Computed values

We ran r2SCAN+rVV10 on rev-vdW-DF2 geometries on an ordered monolayer of the thiol C12H10S (R-SH → RS* + H*, R = biphenyl-4-yl, H* on a surface anion) on bare rutile TiO2(110) (2.61 molecules per nm², 1 per cell) (remark: this kind of calculation missed its lab check; sensitive to the slab's thickness; such changes were mostly too negative) and found that its change in work function after coating, taken as the vacuum-level step with band bending neglected is -0.51 eV.

When an ordered monolayer of the carboxylic acid C8H8O2 (R-COOH → RCOO* + H*, R = benzyl, H* on a surface anion) on bare monoclinic HfO2(-111) substrate (1-molecule cell, 2.29 molecules/nm²) is calculated with r2SCAN+rVV10 on rev-vdW-DF2 geometries (remark: this kind of calculation missed its lab check; such changes were mostly too negative), the change in work function after coating, taken as the vacuum-level step with band bending neglected is -1.31 eV.